We ran RPBE on an fcc Cu bicrystal with substitutional Zn at its Σ5 (210)[001] symmetric tilt boundary (one Zn atom per 0.14 nm² of boundary, pulled along its normal at 0 K with the lateral lattice held, 30-site bicrystal 3.6 Å across at its narrowest with boundaries 12 Å apart, strain counted from the clean bicrystal's length, tension positive) and found that its stress along the loading direction at 0% strain is -1.7 GPa, its stress along the loading direction at 3% strain is 2.3 GPa, its stress along the loading direction at 6% strain is 5.7 GPa, its stress along the loading direction at 9% strain is 8.6 GPa, its stress along the loading direction at 12% strain is 11.0 GPa and its stress along the loading direction at 15% strain is 12.6 GPa. When H interstitial in amorphous In-Ga-Mg-O (In:Ga:Mg = 1:1:1) (154-atom sample no. 2) is calculated with r2SCAN + transition-state theory (remark: a learned potential made the glass; the activation energy is too high, to judge by measurements on In-Ga-Zn oxides), the log D (base 10, D in cm²/s) at 100 °C with E_F pinned at the CBM and trapping in the -1 charge state is -15.5, the log D (base 10, D in cm²/s) at 200 °C with E_F pinned at the CBM and trapping in the -1 charge state is -13.0, the log D (base 10, D in cm²/s) at 300 °C with E_F pinned at the CBM and trapping in the -1 charge state is -11.3 and the log D (base 10, D in cm²/s) at 400 °C with E_F pinned at the CBM and trapping in the -1 charge state is -10.1. When gaseous Sn(NCO)4 (name: tetrakis(isocyanato)tin) is calculated with r2SCAN-D4//ωB97X-D3(BJ) (remark: not checked against measurements; this method's vertical and adiabatic electronic energies are in an impossible order, so at least one is poor), the IE_v is 10.39 eV and the IE_ad is 10.50 eV. We ran DFT (r2SCAN) on Ge on Zr's site next to Nb on Zr's site in monoclinic ZrO2 in P21/c (charge -1) (remark: such values missed their lab check, which had only other elements) and found that its initial-state Zr 3d core-level shift ΔE_B with respect to the perfect crystal for the atom at 2.9 Å from the defect centre is -0.05 eV, its initial-state Zr 3d core-level shift ΔE_B with respect to the perfect crystal for the atom at 4.3 Å from the defect centre is -0.27 eV and its initial-state Zr 3d core-level shift ΔE_B with respect to the perfect crystal for the atom at 4.8 Å from the defect centre is -0.27 eV. When one H dopant at a first-layer Ti lattice site of the Ti(0001) slab (H sits at the side of the vacancy, whose formation is included) is calculated with rev-vdW-DF2 (remark: magnetic, but relaxed without spin; metastable, as the impurity lies lower away from the site), the vertical offset of H above the highest atoms of the clean substrate is -1.06 Å, the deviation of the hydrogen atom from the regular lattice position is 2.02 Å, the nearest H–Ti separation is 1.96 Å, the Bader net atomic charge Q(H) is -0.70 e and the max. host atom displacement is 0.16 Å. When gold replacing tantalum at the pure screw (1/2)⟨111⟩ dislocation in Ta in #229 (Burgers vector 1/2⟨111⟩, line along ⟨111⟩, one defect per 8.5 Å of line) is calculated with RPBE on PBEsol geometries (remark: the same calculation in r2SCAN missed its lab check; only the best place tried, as it's hardly bound or is repelled), the segregation energy to the dislocation, sign chosen so that positive means attraction is -0.05 eV. When substitutional La on the Hf site paired with Li at an interstitial site (La_Hf–Li_i) in monoclinic HfO2 in #14 (charge +2, spin 1, about C1 symmetry, nucleus: La with 7 O at 2.29 to 2.44 Å, part of the defect, 2.38 Å from the atom with the most spin) is calculated with r2SCAN on HSE06 geometries (remark: the isotropic part lacks core polarization), the ¹³⁹La Fermi contact hyperfine coupling is 102 MHz and the anisotropic HF constant b of ¹³⁹La (defined by A∥ = a + 2b) is -18.5 MHz. When an O atom (bonded to 2 In and 1 Ga; 2.77 Å from the defect) at interstitial H (charge -1; as H on metal; nearest metals In at 1.8 Å, In at 2.0 Å, In at 3.0 Å, In at 3.4 Å and Ga at 3.5 Å) in amorphous In-Ga-O with In:Ga = 2:1 is calculated with HSE06 on r2SCAN geometries (remark: such values missed their lab check; a learned potential made the glass; usually not the lowest form at this charge; includes a lasting rearrangement of the glass), the ¹⁷O quadrupole coupling constant (C_Q) is 4.78 MHz. When Ba on Ga's site in Ga3AlP4 in P-43m (an ordered alloy) is calculated with r2SCAN with HSE06 band edges (remark: this method missed its lab check), the highest stable charge state is 1 e and the lowest stable defect charge state is -1 e. When the etch step SF4(g) → 3 F (each on 1 Si) + SF (on 1 N), with the surface's Si-N parted, and Si-N and Si-N formed (SF4 breaking its S-F bond) on bare β-Si3N4(0001) (1.50 nm² cell) is calculated with r2SCAN+rVV10 (remark: not checked against measurements; the surface is metastable, as it has a lower form), the ΔE_rxn from isolated reactants to product is -8.43 eV. When H at an interstitial site (H_i) in zircon (ZrSiO4) (charge 0, spin 1/2, about C1 symmetry, nucleus: Si with 4 O at 1.60 to 1.69 Å, 3.87 Å from the atom with the most spin) is calculated with DD-PBE0 on HSE06 geometries (remark: this charge is never the stable one), the Voronoi atomic spin population ρ is 0.002 electrons. When an ordered monolayer of the phosphonic acid C6H7O3P (R-PO(OH)2 → RPO3H* + ½ H2, R = phenyl) on unmodified NiAl (110) surface (3.46 molecules per nm², 2 per cell) is calculated with rev-vdW-DF2 (remark: this kind of calculation missed its lab check), the adlayer thickness from the outermost atom of the uncoated surface to that of the adsorbates, disregarding hydrogen is 6.7 Å.